ZnO (F-43m): theory against experiment

### Lattice constant a
| source | value | notes |
|---|---|---|
| rev-vdW-DF2 | 4.594 Å | calculated |
| DFT-LDA | 4.496 Å | calculated |
| GGA-PBE | 4.619 Å | calculated |
| PBE+D3(BJ) | 4.585 Å | calculated |
| GGA-PBEsol | 4.559 Å | calculated |
| r²SCAN | 4.563 Å | calculated |
| HSE | 4.57 Å | calculated |
| lab | 4.47 Å | zinc-blende |
| lab | 4.463 Å | zinc blende |

### Band gap
| source | value | notes |
|---|---|---|
| revPBE+D3(BJ) | 0.75 eV | calculated |
| r²SCAN | 1.12 eV | calculated |
| QSGW with the vertex | 3.75 eV | calculated |
| LMBJ | 2.65 eV | calculated |
| PBE0 | 3.01 eV | calculated |
| vdW-DF-cx | 0.81 eV | calculated |
| GW (G0W0 from PBE) | 1.74 eV | calculated |
| GW (G0W0 from r2SCAN) | 2.31 eV | calculated |
| TM | 0.53 eV | calculated |
| DFT-LDA | 0.64 eV | calculated |
| GW (G0W0 from LDA) | 2.16 eV | calculated |
| mBJ | 2.50 eV | calculated |
| TPSS | 0.64 eV | calculated |
| mBEEF | 1.32 eV | calculated |
| lab | 3.27 eV | zinc blende |